DFT results

When wurtzite CdSe [P63mc] (+1% biaxial strain in the (10-10) plane) is calculated with r²SCAN, the E_strain is 1.027 meV per atom and the mean in-plane stress σ_∥ (positive = tensile) is 0.694 GPa.
When Ta3Nb4 [I4/mmm] (-1.5% biaxial strain in the (110) plane) is calculated with PET-OMat-S (machine-learned potential), the E_strain is 2.716 meV per atom and the mean in-plane stress σ_∥ (positive = tensile) is -1.639 GPa.
When HfSn4S6Se4 [P3m1] (-0.75% biaxial strain in the (0001) plane) is calculated with PET-OMat-S+D3(BJ) (machine-learned potential), the E_strain is 1.215 meV per atom and the mean in-plane stress σ_∥ (positive = tensile) is -1.107 GPa.
We ran PET-OMat-S (machine-learned potential) on IrPtSn4 [P4/mmm] (-1.6% biaxial strain in the (001) plane) and found that its E_strain is 4.987 meV per atom and its mean in-plane stress σ_∥ (positive = tensile) is -2.161 GPa.
We ran PET-OMat-S (machine-learned potential) on WCo₃Al₂ [P4/mmm] (+1.5% biaxial (001) strain at constant perpendicular cell length) and found that its E_strain is 7.679 meV per atom and its mean in-plane stress σ_∥ (positive = tensile) is 6.535 GPa.
When In₄Al₃As₂Sb₅ [R3m] (+1% [0001] uniaxial strain) is calculated with PBEsol, the E_strain is 0.779 meV per atom and the uniaxial stress σ (positive in tension) is 0.823 GPa.
We ran SevenNet-l3i5 (machine-learned potential) on Tl2ZrF6 [P-3m1] (+1% biaxial strain in the (0001) plane) and found that its E_strain is 0.445 meV per atom and its mean in-plane stress σ_∥ (positive = tensile) is 0.366 GPa.
We ran LDA on Hg₄SiGe₃Te₄ [P3m1] (-2.25% biaxial (0001) strain at constant perpendicular cell length) (remark: doubtful) and found that its E_strain is 8.810 meV per atom.
When SrAlF₆ [Fm-3m] (under biaxial strain of +3.6% in the (001) plane) is calculated with PET-MAD-S 1.6 (machine-learned potential), the E_strain is 18.63 meV per atom and the mean in-plane stress σ_∥ (positive = tensile) is 4.050 GPa.
We ran WC on SnSi₆C [Pm] (-2.25% biaxial (100) strain at constant perpendicular cell length) and found that its E_strain is 14.85 meV per atom and its mean in-plane stress σ_∥ (positive = tensile) is -5.998 GPa.
We ran PBEsol on Y2TeSeF2 [C2/m] (+0.5% biaxial strain in the (010) plane) and found that its E_strain is 0.458 meV per atom and its mean in-plane stress σ_∥ (positive = tensile) is 0.656 GPa.
We ran r²SCAN on AlBNAs [R3m] (under biaxial strain of -1% in the (11-20) plane) and found that its E_strain is 3.205 meV per atom and its mean in-plane stress σ_∥ (positive = tensile) is -4.069 GPa.
When MgCdHg3S5 [R3m] (-4.5% biaxial strain in the (10-10) plane) is calculated with PET-MAD-S 1.6 (machine-learned potential), the E_strain is 21.37 meV per atom and the mean in-plane stress σ_∥ (positive = tensile) is -3.116 GPa.
When MnNi5 [Cmmm] (+2.25% shear strain between [100] and [010]) is calculated with MEAM (force field), the E_strain is 1.879 meV per atom and the shearing stress (τ) is 2.398 GPa.
We ran PBEsol on Al5C3N [P63mc] (-1% uniaxial strain along [11-20]) and found that its E_strain is 1.030 meV per atom and its uniaxial stress σ (positive in tension) is -2.932 GPa.
We ran LDA on SnGeSe4 [C2/m] (+0.75% biaxial strain in the (100) plane) and found that its E_strain is 0.900 meV per atom and its mean in-plane stress σ_∥ (positive = tensile) is 0.813 GPa.